orthorhombic In4Ir2Y5 (space group Pbam, no. 55) was studied in OFR2, where its electronic density of states near the Fermi level (within about 0.4 eV) equals 0.554 states/eV per atom.

monoclinic Cd5HgS3SeTe2 (space group Cm, no. 8) was studied in PET-OMAD-S (machine-learned potential), where its vt (polycrystal) equals 1.607 km/s and its elastic Debye temperature θD equals 176.8 K.

monoclinic AuLiS2(100) surface (space group C2/m, no. 12) (10.1-Å-thick slab) was studied in AM05, where its EA equals 5.39 eV.

Cadmium on the magnesium site in monoclinic Au6Mg2Pd (space group C2/m, no. 12) (site fraction 1/8) was studied in r2SCAN meta-GGA, where its electronic density of states near the Fermi level (within about 0.4 eV) equals 0.278 states/eV per atom.

Within DFT (PBEsol), tetragonal Co4Cr (space group I4/m, no. 87) (remark: doubtful) is found to have a total magnetic moment per atom of 0.69 μB/atom.

Within DFT (PBEsol), Ti6AlSn (space group P-3m1) is found to have an electronic density of states near the Fermi level (within about 0.4 eV) of 1.094 states/eV per atom.

Experiment gives In2S3 (β, I41/amd) a smallest direct gap of 2.03 eV (300 K, optical). Within HISS, monoclinic indium sulfide (In2S3) (space group P21/m, no. 11) is found to have a calculated direct band gap of 2.716 eV.

Within TASK, an isolated sheet of orthorhombic S4SnTe (space group Pmn21, no. 31) (2-layer slab) is found to have a reciprocal of the direction-averaged inverse hole effective mass of 0.596 m_0.

Within PET-OMat-S (machine-learned potential), La4Y2PSb5 (space group P-1) is found to have a volume of 32.0 Å³ per atom.

rhombohedral Li2Na2P2Sr(11-20) surface (space group R-3m, no. 166) (8.8-Å-thick slab) was studied in r2SCAN meta-GGA, where its surface energy per unit area equals 0.72 J/m².

Within r2SCAN+D3(BJ), monoclinic FeIY (space group C2/m, no. 12) is found to have an electronic density of states near the Fermi level (within about 0.4 eV) of 0.371 states/eV per atom, a spin polarization ratio near the Fermi energy of -43.19 % and a max. atomic spin moment ms of 1.739 μB.

orthorhombic Br3K2Tl (space group Immm, no. 71) was studied in DFT-LDA (remark: doubtful), where its me* equals 0.54 m_0.

Within BLYP, the (10-10) surface of La3RuIn (space group P63/mmc) (19.5 Å film) is found to have a vacuum work function of 1.95 eV.

Nickel on the vanadium site in tetragonal vanadium nitride (VN) (space group I41md, no. 109) (site fraction 1/18) was studied in DFT (PBEsol), where its ΔE_sub equals 4.24 eV.

Within DFT (PBEsol), a neutral Yb vacancy in LiYbW2O8 (space group P2/c) (48-atom cell, from the pure elements) (remark: doubtful) is found to have a ΔEf of 11.73 eV.

Within DFT (PBEsol), oxygen on the nitrogen site (site 2 of 2) in orthorhombic In2NP (space group Pmm2, no. 25) (site fraction 1/6) is found to have a calculated ε(lowest unoccupied) − ε(highest occupied) of 0.000 eV.